According to DFT (r2SCAN), an O atom (bonded to 1 In and 2 Ga; to 1 In, 2 Ga and 1 Zn without the defect; 2.63 Å from the defect) at interstitial H (charge -1; as H on metal; nearest metals Zn at 1.6 Å, In at 1.8 Å, In at 3.4 Å, In at 3.4 Å and Zn at 3.4 Å) in amorphous InGaZnO4 (cooled at 3 K/ps) (remark: such values missed their lab check; a learned potential made the glass; usually not the lowest form at this charge; includes a lasting rearrangement of the glass) has a ¹⁷O quadrupole coupling C_Q (eQV_zz/h) of 4.28 MHz and a η (EFG) of 0.77.